Computed values

| compound | method | remark | formation energy when neutral (from α-S and N2 gas) [eV] |
|---|---|---|---|
| S on N's site in free-standing monolayer h-BN | HSE06 hybrid DFT | depends on the cell's size; not checked against measurements | 4.93 |